Y2Cr3O12 in Fddd by r2SCAN+U -> heat of formation -2.40 eV per atom
Li2Ca3N6 in P63/mcm by r2SCAN meta-GGA -> heat of formation -0.56 eV per atom
Zr4NiGa in P4/mcc by r2SCAN meta-GGA -> heat of formation -0.39 eV per atom
wurtzite-stannite Li2CdGeS4 by r2SCAN meta-GGA -> heat of formation -1.00 eV per atom
Zn4SeS3 in I-42m by r2SCAN meta-GGA -> heat of formation -0.94 eV per atom
Zr2ZnAl3 in R-3m by r2SCAN+rVV10 -> heat of formation -0.58 eV per atom
BaSbO2Cl in Cmcm by r2SCAN meta-GGA -> heat of formation -2.33 eV per atom
Tm3Pt in Pnma, no spin by r2SCAN meta-GGA -> heat of formation -0.82 eV per atom
Y2ZrO5 in P21/c by HSEsol -> heat of formation -3.74 eV per atom
rock-salt SrO by r2SCAN+rVV10 -> heat of formation -3.04 eV per atom [experimental value: formation enthalpy -589.1 kJ/mol (298 K)]
Ir2ZrIn in R-3m by r2SCAN meta-GGA -> heat of formation -0.59 eV per atom
Cs2Ti5O11 in C2/m by r2SCANh -> heat of formation -3.17 eV per atom
La2NiZn in Amm2 by r2SCAN meta-GGA -> heat of formation -0.26 eV per atom
rock-salt PbTe by r2SCAN+rVV10 -> heat of formation -0.49 eV per atom [experimental value: formation enthalpy -73.2 kJ/mol (B1, 298 K)]
Rh2Se3 in R-3m by r2SCAN+rVV10 -> heat of formation -0.39 eV per atom
Sc3Mo4 in I4/mmm by r2SCAN meta-GGA -> heat of formation 0.03 eV per atom
AuGe4 in Ccce by r2SCAN meta-GGA -> heat of formation 0.28 eV per atom
BaHgO2 in R-3m by HSE06 hybrid DFT -> heat of formation -1.66 eV per atom
Pb4Zr3TiO12 in Pm by r2SCAN meta-GGA -> heat of formation -2.67 eV per atom
CaGdO2 in R-3m by r2SCAN meta-GGA -> heat of formation -3.05 eV per atom
Sr2Mg3H10 in C2/m by r2SCAN meta-GGA -> heat of formation -0.44 eV per atom
Ca2PdO4 in I4/mmm by r2SCAN meta-GGA -> heat of formation -1.98 eV per atom
KNa2AsO4 in I-42m by r2SCAN meta-GGA -> heat of formation -1.89 eV per atom
Zr2Ni2In in P4/mbm by r2SCAN meta-GGA -> heat of formation -0.55 eV per atom